At the r²SCAN+U level, MoPO4 [Cmcm, No. 63] (temp. 600 K) shows a lattice thermal conductivity (a) of 15 W/(m K), a lattice thermal conductivity (b) of 9.0 W/(m K) and a lattice thermal conductivity (c) of 11 W/(m K).
At the DFT (r2SCAN) level, MgRh2IrO6 [R3, No. 146] (temp. 300 K) shows a lattice thermal conductivity (a) of 23 W/(m K), a lattice thermal conductivity (b) of 23 W/(m K) and a lattice thermal conductivity (c) of 20 W/(m K).
At the DFT (r2SCAN) level, Ba2RhNbO6 [P63/mmc, No. 194] (temp. 600 K) shows a lattice thermal conductivity (a) of 2.5 W/(m K), a lattice thermal conductivity (b) of 2.5 W/(m K) and a lattice thermal conductivity (c) of 2.6 W/(m K).
At the r²SCAN+rVV10 level, CdGa2SnAs4 [I-42m, No. 121] (temp. 600 K) shows a lattice thermal conductivity (a) of 5.3 W/(m K), a lattice thermal conductivity (b) of 5.3 W/(m K) and a lattice thermal conductivity (c) of 4.7 W/(m K).